Simulation summary

Task: estimate the DFT-PBEsol result for the tantalum vanadium carbide Ta2VC3 (Immm, no. 71).
Answer: heat of formation -0.58 eV atom⁻¹

Task: estimate the SCAN result for the Ru-Rh-Al compound RuRhAl2 (Fm-3m, no. 225) (remark: doubtful: it includes the strain energy of another functional's geometry).
Answer: heat of formation -1.15 eV atom⁻¹

Task: estimate the DFT-PBE result for InAl2NP2 (P3m1, no. 156).
Answer: heat of formation -0.26 eV atom⁻¹

Q: What does SevenNet-l3i5 (machine-learned potential) give for Co4GeSi3 (P21, no. 4)?
A: The heat of formation is -0.53 eV atom⁻¹.

Q: What does DFT-r2SCAN give for the Ir-Cu-Ni-Al compound IrCu2NiAl4 (Pmm2, no. 25) (remark: doubtful: it includes the strain energy of another functional's geometry)?
A: The heat of formation is -0.55 eV atom⁻¹.

Q: What does PBE+U give for the barium nickel gallium oxide BaNi2Ga2O7 (C2/c, no. 15)?
A: The heat of formation is -1.84 eV atom⁻¹.

Q: What does vdW-DF-cx give for Ge2S2SeTe (P3m1, no. 156) (remark: doubtful: it includes the strain energy of another functional's geometry)?
A: The heat of formation is -0.19 eV atom⁻¹.

Q: What does DFT (LDA) give for La2Co2O3Se2 (I4/mmm, no. 139) (spins ferromagnetic) (remark: doubtful: it includes the strain energy of another functional's geometry)?
A: The heat of formation is -2.02 eV atom⁻¹.

Q: What does SCAN give for the strontium aluminum zirconium oxide SrAl2ZrO6 (P4/mmm, no. 123) (remark: doubtful: it includes the strain energy of another functional's geometry)?
A: The heat of formation is -3.33 eV atom⁻¹.

Task: estimate the AM05 result for Zn4TeO7 (F-43m, no. 216).
Answer: heat of formation -1.16 eV atom⁻¹

Q: What does PBE+D3 give for quartz (SiO2) (P3221, no. 154) (remark: doubtful: it includes the strain energy of another functional's geometry)?
A: The heat of formation is -2.88 eV atom⁻¹.
Measurements on it find a formation enthalpy of -911.5 kJ/mol, or -3.149 eV/atom (low-temperature quartz, 298 K).

Task: estimate the PBE+U result for the Eu-Fe-Al compound EuFe2Al10 (Cmcm, no. 63).
Answer: heat of formation -0.29 eV atom⁻¹